{"compound": "yttrium zinc arsenide (YZn3As3)", "space_group": "P63/mmc, #194", "system": "on the lattice of YZn3P3", "method": "SOGGA11", "density of states within about 0.4 eV of the Fermi energy [states/eV per atom]": 0.084}